amorphous In-Ga-Zn oxide (In:Ga:Zn = 1:4:1), O atom (bonded to 2 In and 1 Ga; 3.39 Å from the defect) at an O vacancy with one H 3.1 Å away (charge -1; as H on metal; the missing O was bonded to 3 Ga; the metals nearest to the vacant site are Ga at 1.6 Å, Ga at 2.3 Å, Ga at 2.6 Å, Ga at 3.0 Å and Zn at 3.2 Å) | r²SCAN (remark: not checked against measurements; a learned potential made the glass; it may ionize in a larger cell; metals trap two of the electrons, and in HSE06 such forms are almost never as stable as charge +1; includes a lasting rearrangement of the glass; without the cell's charged background, about 0.2 eV higher per unit of positive charge; with the core hole its sign may differ) | initial-state O 1s core-level binding energy shift relative to the O average in the defect-free film: -0.28 eV | defect-induced initial-state shift in the O 1s binding energy of the same atom: -0.20 eV
amorphous In-Ga-Zn oxide (In:Ga:Zn = 5:1:6), O atom (bonded to 1 In, 1 Ga and 2 Zn; 2.68 Å from the defect) at an O vacancy holding one H (charge -1; as H on metal; the missing O was bonded to 2 In and 2 Zn; nearest metals Zn at 1.8 Å, In at 1.9 Å, In at 1.9 Å, Zn at 2.5 Å and Zn at 3.1 Å) | r²SCAN (remark: not checked against measurements; a learned potential made the glass; the structure isn't a minimum in HSE06; metals trap two of the electrons, and in HSE06 such forms are almost never as stable as charge +1; without the cell's charged background, about 0.2 eV higher per unit of positive charge; with the core hole its sign may differ) | initial-state O 1s core-level binding energy shift relative to the O average in the defect-free film: 0.71 eV | defect-induced initial-state shift in the O 1s binding energy of the same atom: 0.33 eV
amorphous indium gallium oxide with an atomic In:Ga ratio of 1:5, O atom (bonded to 3 Ga; 2.87 Å from the defect) at an O vacancy holding one H (charge +1; as H on metal; the missing O was bonded to 3 Ga; nearest metals Ga at 1.9 Å, Ga at 2.1 Å, Ga at 2.4 Å, Ga at 3.4 Å and Ga at 3.6 Å) | r²SCAN (remark: not checked against measurements; a learned potential made the glass; includes a lasting rearrangement of the glass; without the cell's charged background, about 0.2 eV higher per unit of positive charge; with the core hole its sign may differ) | initial-state O 1s core-level binding energy shift relative to the O average in the defect-free film: -0.28 eV | defect-induced initial-state shift in the O 1s binding energy of the same atom: 0.34 eV
amorphous gallium zinc oxide with an atomic Ga:Zn ratio of 1:2, O atom (neighbours Ga at 1.84 Å (which has 4 O), Zn at 1.92 Å (4 O), Zn at 1.92 Å (4 O)), defect-free, melt-quenched sample 6 | r²SCAN (remark: not checked against measurements; a learned potential made the glass) | initial-state O 1s core-level binding energy shift relative to the O average in the defect-free film: -0.41 eV
amorphous In-Ga-Zn oxide (In:Ga:Zn = 1:3:6), O atom (bonded to 2 Ga and 1 Zn; 3.26 Å from the defect) at an O vacancy (charge 0; the missing O was bonded to 1 In, 1 Ga and 2 Zn; nearest metals In at 1.6 Å, Ga at 1.9 Å, Zn at 2.1 Å, Zn at 2.1 Å and Zn at 3.5 Å) | r²SCAN (remark: not checked against measurements; a learned potential made the glass; with the core hole its sign may differ) | initial-state O 1s core-level binding energy shift relative to the O average in the defect-free film: -0.32 eV | defect-induced initial-state shift in the O 1s binding energy of the same atom: -0.13 eV
amorphous In-Ga-Zn oxide (In:Ga:Zn = 2:1:2), O atom (bonded to 1 In, 1 Ga and 1 Zn; to 2 In and 1 Ga without the defect; 2.50 Å from the defect) at interstitial H (charge -1; as a hydroxyl; nearest metals Zn at 2.3 Å, Zn at 2.4 Å, In at 2.4 Å, Zn at 2.5 Å and Ga at 3.3 Å) | r²SCAN (remark: not checked against measurements; a learned potential made the glass; it may ionize in a larger cell; metals trap two of the electrons, and in HSE06 such forms are almost never as stable as charge +1; without the cell's charged background, about 0.2 eV higher per unit of positive charge; with the core hole its sign may differ) | initial-state O 1s core-level binding energy shift relative to the O average in the defect-free film: -0.20 eV | defect-induced initial-state shift in the O 1s binding energy of the same atom: -0.18 eV
amorphous gallium zinc oxide with an atomic Ga:Zn ratio of 2:1, O atom (bonded to 1 Ga and 2 Zn; to 1 Ga and 3 Zn without the defect; 2.95 Å from the defect) at an O vacancy (charge +2; the missing O was bonded to 2 Ga and 1 Zn; nearest metals Zn at 2.4 Å, Ga at 2.5 Å, Ga at 2.8 Å, Ga at 2.9 Å and Zn at 3.3 Å) | r²SCAN (remark: not checked against measurements; a learned potential made the glass; without the cell's charged background, about 0.2 eV higher per unit of positive charge; with the core hole its sign may differ) | initial-state O 1s core-level binding energy shift relative to the O average in the defect-free film: -0.50 eV | defect-induced initial-state shift in the O 1s binding energy of the same atom: -0.33 eV
amorphous In-Ga oxide (In:Ga = 1:2), O atom (neighbours Ga at 1.86 Å (which has 4 O), Ga at 1.89 Å (5 O), In at 2.10 Å (5 O); 2.72 Å from the defect) at an O vacancy (charge 0; the missing O was bonded to 2 Ga; nearest metals Ga at 1.6 Å, Ga at 1.7 Å, Ga at 2.6 Å, In at 3.3 Å and In at 3.5 Å) | r²SCAN (remark: not checked against measurements; a learned potential made the glass; with the core hole its sign may differ) | initial-state O 1s core-level binding energy shift relative to the O average in the defect-free film: 0.21 eV | defect-induced initial-state shift in the O 1s binding energy of the same atom: 0.15 eV
amorphous In-Ga-Zn-O (In:Ga:Zn = 1:3:2), O atom (bonded to 1 In and 2 Ga; 2.83 Å from the defect) at interstitial H (charge -1; as H on metal; nearest metals Ga at 1.6 Å, Zn at 1.8 Å, Ga at 3.1 Å, In at 3.2 Å and Ga at 3.3 Å) | r²SCAN (remark: not checked against measurements; a learned potential made the glass; usually not the lowest form at this charge; without the cell's charged background, about 0.2 eV higher per unit of positive charge; with the core hole its sign may differ) | initial-state O 1s core-level binding energy shift relative to the O average in the defect-free film: -0.28 eV | defect-induced initial-state shift in the O 1s binding energy of the same atom: -0.12 eV
amorphous indium zinc oxide with an atomic In:Zn ratio of 1:5, O atom (bonded to 1 In and 3 Zn; 3.78 Å from the defect) at interstitial H (charge +1; as a hydroxyl; nearest metals Zn at 2.3 Å, Zn at 2.3 Å, Zn at 2.6 Å, Zn at 2.6 Å and Zn at 2.7 Å) | r²SCAN (remark: not checked against measurements; a learned potential made the glass; without the cell's charged background, about 0.2 eV higher per unit of positive charge; with the core hole its sign may differ) | initial-state O 1s core-level binding energy shift relative to the O average in the defect-free film: 0.08 eV | defect-induced initial-state shift in the O 1s binding energy of the same atom: -0.16 eV
amorphous In-Ga-Zn-O (In:Ga:Zn = 1:1:2), O atom (bonded to 2 In and 1 Ga; 3.91 Å from the defect) at interstitial H (charge -1; as a hydroxyl; nearest metals Ga at 2.3 Å, Zn at 2.4 Å, In at 3.0 Å, Ga at 3.1 Å and In at 3.1 Å) | r²SCAN (remark: not checked against measurements; a learned potential made the glass; it may ionize in a larger cell; metals trap two of the electrons, and in HSE06 such forms are almost never as stable as charge +1; without the cell's charged background, about 0.2 eV higher per unit of positive charge; with the core hole its sign may differ) | initial-state O 1s core-level binding energy shift relative to the O average in the defect-free film: -0.04 eV | defect-induced initial-state shift in the O 1s binding energy of the same atom: 0.08 eV
amorphous indium zinc oxide with an atomic In:Zn ratio of 1:1, O atom (bonded to 2 In and 1 Zn; 3.18 Å from the defect) at interstitial H (charge +1; as a hydroxyl; nearest metals In at 2.6 Å, Zn at 2.6 Å, In at 2.6 Å, In at 2.7 Å and In at 3.2 Å) | r²SCAN (remark: not checked against measurements; a learned potential made the glass; without the cell's charged background, about 0.2 eV higher per unit of positive charge; with the core hole its sign may differ) | initial-state O 1s core-level binding energy shift relative to the O average in the defect-free film: -0.25 eV | defect-induced initial-state shift in the O 1s binding energy of the same atom: -0.21 eV
amorphous In-Ga-Zn-O (In:Ga:Zn = 1:2:1), O atom (bonded to 2 Ga and 2 Zn; 3.50 Å from the defect) at an O vacancy (charge +2; the missing O was bonded to 2 Ga and 1 Zn; nearest metals Ga at 2.5 Å, Zn at 2.7 Å, Ga at 2.7 Å, Ga at 2.9 Å and Ga at 3.1 Å) | r²SCAN (remark: not checked against measurements; a learned potential made the glass; without the cell's charged background, about 0.2 eV higher per unit of positive charge; with the core hole its sign may differ) | initial-state O 1s core-level binding energy shift relative to the O average in the defect-free film: 1.05 eV | defect-induced initial-state shift in the O 1s binding energy of the same atom: 0.24 eV
In2O3 (amorphous), O atom (bonded to 3 In; 3.59 Å from the defect) at an O vacancy holding one H (charge +1; as H on metal; the missing O was bonded to 4 In; nearest metals In at 2.2 Å, In at 2.3 Å, In at 2.3 Å, In at 2.6 Å and In at 3.9 Å) | r²SCAN (remark: not checked against measurements; a learned potential made the glass; without the cell's charged background, about 0.2 eV higher per unit of positive charge; with the core hole its sign may differ) | initial-state O 1s core-level binding energy shift relative to the O average in the defect-free film: -0.05 eV | defect-induced initial-state shift in the O 1s binding energy of the same atom: 0.04 eV
non-crystalline InGaZnO4 formed by cooling at 3 kelvin per picosecond, O atom (neighbours Ga at 1.82 Å (which has 4 O), Ga at 1.88 Å (4 O), In at 2.22 Å (6 O); 1.54 Å from the defect) at an O vacancy with one H 4.4 Å away (charge +1; as H on metal; the missing O was bonded to 2 Ga and 1 Zn; the metals nearest to the vacant site are Ga at 1.8 Å, Ga at 2.0 Å, Zn at 2.7 Å, Zn at 2.9 Å and Zn at 3.2 Å) | r²SCAN (remark: not checked against measurements; a learned potential made the glass; without the cell's charged background, about 0.2 eV higher per unit of positive charge; with the core hole its sign may differ) | initial-state O 1s core-level binding energy shift relative to the O average in the defect-free film: 0.51 eV | defect-induced initial-state shift in the O 1s binding energy of the same atom: 1.23 eV
amorphous indium zinc oxide with an atomic In:Zn ratio of 2:1, O atom (bonded to 3 In and 1 Zn; 3.66 Å from the defect) at an O vacancy (charge 0; the missing O was bonded to 3 In; nearest metals In at 1.6 Å, In at 2.0 Å, In at 2.1 Å, Zn at 3.6 Å and Zn at 3.6 Å) | r²SCAN (remark: not checked against measurements; a learned potential made the glass; with the core hole its sign may differ) | initial-state O 1s core-level binding energy shift relative to the O average in the defect-free film: 0.34 eV | defect-induced initial-state shift in the O 1s binding energy of the same atom: 0.08 eV
amorphous In-Ga-Zn-O (In:Ga:Zn = 2:1:3), O atom (bonded to 2 In and 2 Zn; 2.84 Å from the defect) at an O vacancy holding two H (charge +2; as one H on metal and a hydroxyl; the missing O was bonded to 3 In and 1 Zn; nearest metals In at 2.1 Å, In at 2.1 Å, Zn at 2.5 Å, In at 2.6 Å and Zn at 3.2 Å) | r²SCAN (remark: not checked against measurements; a learned potential made the glass; without the cell's charged background, about 0.2 eV higher per unit of positive charge; with the core hole its sign may differ) | initial-state O 1s core-level binding energy shift relative to the O average in the defect-free film: -0.11 eV | defect-induced initial-state shift in the O 1s binding energy of the same atom: 0.30 eV
amorphous In-Ga oxide (In:Ga = 2:1), O atom (bonded to 2 In and 1 Ga; 3.97 Å from the defect) at an O vacancy (charge 0; the missing O was bonded to 4 In; nearest metals In at 1.8 Å, In at 2.1 Å, In at 2.3 Å, In at 2.7 Å and Ga at 3.7 Å) | r²SCAN (remark: not checked against measurements; a learned potential made the glass; with the core hole its sign may differ) | initial-state O 1s core-level binding energy shift relative to the O average in the defect-free film: -0.50 eV | defect-induced initial-state shift in the O 1s binding energy of the same atom: -0.04 eV
amorphous gallium zinc oxide with an atomic Ga:Zn ratio of 1:1, O atom (bonded to 2 Ga and 1 Zn; 2.87 Å from the defect) at interstitial H (charge -1; as H on metal; nearest metals Zn at 1.6 Å, Zn at 1.7 Å, Ga at 3.2 Å, Ga at 3.2 Å and Ga at 3.5 Å) | r²SCAN (remark: not checked against measurements; a learned potential made the glass; usually not the lowest form at this charge; includes a lasting rearrangement of the glass; without the cell's charged background, about 0.2 eV higher per unit of positive charge; with the core hole its sign may differ) | initial-state O 1s core-level binding energy shift relative to the O average in the defect-free film: -0.16 eV | defect-induced initial-state shift in the O 1s binding energy of the same atom: 0.08 eV
amorphous In-Ga-Zn-O (In:Ga:Zn = 2:3:1), O atom (bonded to 1 In, 1 Ga and 1 Zn; 2.89 Å from the defect) at an O vacancy holding one H (charge +1; as H on metal; the missing O was bonded to 1 In, 2 Ga and 1 Zn; nearest metals Ga at 1.8 Å, Zn at 2.2 Å, In at 2.4 Å, Ga at 3.1 Å and Zn at 3.5 Å) | r²SCAN (remark: not checked against measurements; a learned potential made the glass; includes a lasting rearrangement of the glass; without the cell's charged background, about 0.2 eV higher per unit of positive charge; with the core hole its sign may differ) | initial-state O 1s core-level binding energy shift relative to the O average in the defect-free film: -0.08 eV | defect-induced initial-state shift in the O 1s binding energy of the same atom: 0.01 eV
amorphous gallium zinc oxide with an atomic Ga:Zn ratio of 1:5, O atom (bonded to 1 Ga and 2 Zn; 3.45 Å from the defect) at an O vacancy (charge +2; the missing O was bonded to 4 Zn; nearest metals Zn at 2.1 Å, Zn at 2.6 Å, Zn at 2.7 Å, Zn at 2.8 Å and Zn at 3.4 Å) | r²SCAN (remark: not checked against measurements; a learned potential made the glass; without the cell's charged background, about 0.2 eV higher per unit of positive charge; with the core hole its sign may differ) | initial-state O 1s core-level binding energy shift relative to the O average in the defect-free film: -0.07 eV | defect-induced initial-state shift in the O 1s binding energy of the same atom: 0.21 eV
amorphous In-Zn oxide (In:Zn = 1:3), O atom (bonded to 1 In and 3 Zn; 3.08 Å from the defect) at an O vacancy (charge +2; the missing O was bonded to 1 In and 3 Zn; nearest metals Zn at 2.4 Å, In at 2.4 Å, Zn at 2.5 Å, Zn at 2.7 Å and Zn at 2.9 Å) | r²SCAN (remark: not checked against measurements; a learned potential made the glass; without the cell's charged background, about 0.2 eV higher per unit of positive charge; with the core hole its sign may differ) | initial-state O 1s core-level binding energy shift relative to the O average in the defect-free film: 0.76 eV | defect-induced initial-state shift in the O 1s binding energy of the same atom: 0.31 eV
amorphous In-Ga-Zn-O (In:Ga:Zn = 5:1:3), O atom (bonded to 3 In and 1 Zn; 3.13 Å from the defect) at interstitial H (charge -1; as a hydroxyl; nearest metals In at 2.5 Å, In at 2.5 Å, Zn at 2.5 Å, In at 2.6 Å and In at 2.7 Å) | r²SCAN (remark: not checked against measurements; a learned potential made the glass; it may ionize in a larger cell; metals trap two of the electrons, and in HSE06 such forms are almost never as stable as charge +1; includes a lasting rearrangement of the glass; without the cell's charged background, about 0.2 eV higher per unit of positive charge; with the core hole its sign may differ) | initial-state O 1s core-level binding energy shift relative to the O average in the defect-free film: 0.16 eV | defect-induced initial-state shift in the O 1s binding energy of the same atom: 0.12 eV
amorphous In-Zn oxide (In:Zn = 5:1), O atom (neighbours In at 2.14 Å (which has 6 O), In at 2.14 Å (5 O), Zn at 2.15 Å (5 O), In at 2.25 Å (6 O)), defect-free, quenched sample 6 | r²SCAN (remark: not checked against measurements; a learned potential made the glass) | initial-state O 1s core-level binding energy shift relative to the O average in the defect-free film: 0.06 eV
amorphous indium gallium oxide with an atomic In:Ga ratio of 3:1, O atom (bonded to 2 In and 1 Ga; 3.25 Å from the defect) at an O vacancy (charge 0; the missing O was bonded to 2 In and 1 Ga; nearest metals In at 1.9 Å, In at 2.1 Å, Ga at 2.1 Å, In at 3.4 Å and In at 3.5 Å) | r²SCAN (remark: not checked against measurements; a learned potential made the glass; it may ionize in a larger cell; with the core hole its sign may differ) | initial-state O 1s core-level binding energy shift relative to the O average in the defect-free film: -0.27 eV | defect-induced initial-state shift in the O 1s binding energy of the same atom: -0.06 eV
amorphous indium zinc oxide with an atomic In:Zn ratio of 1:2, O atom (bonded to 3 In and 1 Zn; 3.54 Å from the defect) at interstitial H (charge -1; as a hydroxyl; nearest metals Zn at 2.2 Å, Zn at 2.4 Å, Zn at 2.5 Å, In at 2.7 Å and In at 2.7 Å) | r²SCAN (remark: not checked against measurements; a learned potential made the glass; metals trap two of the electrons, and in HSE06 such forms are almost never as stable as charge +1; includes a lasting rearrangement of the glass; without the cell's charged background, about 0.2 eV higher per unit of positive charge; with the core hole its sign may differ) | initial-state O 1s core-level binding energy shift relative to the O average in the defect-free film: 0.03 eV | defect-induced initial-state shift in the O 1s binding energy of the same atom: 0.07 eV
amorphous gallium zinc oxide with an atomic Ga:Zn ratio of 5:1, O atom (bonded to 4 Ga; 2.93 Å from the defect) at an O vacancy holding two H (charge +2; as one H on metal and a hydroxyl; the missing O was bonded to 3 Ga; nearest metals Ga at 1.9 Å, Ga at 2.0 Å, Ga at 2.1 Å, Zn at 3.0 Å and Ga at 3.1 Å) | r²SCAN (remark: not checked against measurements; a learned potential made the glass; without the cell's charged background, about 0.2 eV higher per unit of positive charge; with the core hole its sign may differ) | initial-state O 1s core-level binding energy shift relative to the O average in the defect-free film: 0.34 eV | defect-induced initial-state shift in the O 1s binding energy of the same atom: 0.01 eV